Calculations on the (010) surface of PdAg4Sn (C2/m) (4.3 Å film) with r²SCAN+SOC (remark: doubtful: it includes the strain energy of another functional's geometry) yield a surface energy of 0.9 J/m².

With DFT (r2SCAN), we obtain for Va(B)⁰ (site 3 of 3) in AlB2P3 (Pmm2, orthorhombic) (48-atom host supercell) a mean outward shift of the defect site's first shell of neighbours of -0.045 Å and a largest shift of a host atom of 0.195 Å.

Measurements on TaS2 (R3m) find a = 3.335, c = 35.85 Å (6R). Calculations on 6R-tantalum disulphide with r²SCAN+D3(BJ) yield a lattice constant a of 3.342 Å and a lattice constant c of 35.76 Å.

Calculations on the (110) surface of Mg3BN3 (P4/mmm) (8.7 Å film) with hybrid DFT (HSE06) yield an ionization potential of 4.4 eV.

With r²SCAN+rVV10, we obtain for a sheet of Ge2SeTe (Pmc21) (3 layers) a mean distance to the nearest neighbour of 2.627 Å.

Calculations on Pb substituting for Cu in Cu2In2S3Te (C2) (1 in 8) with hybrid DFT (HSE06) (remark: doubtful: it includes the strain energy of another functional's geometry) yield a substitution energy of 1.7 eV.

With hybrid DFT (HSE06), we obtain for La2Pt3AuSi4 (P-4m2, tetragonal) a density of states within about 0.4 eV of the Fermi level of 0.348 states/eV per atom.

With DFT (r2SCAN), we obtain for a (100) slab of MgTaRh2 (I4/mmm, tetragonal) (film 8.4 angstroms in thickness) a surface energy of 2.1 J/m².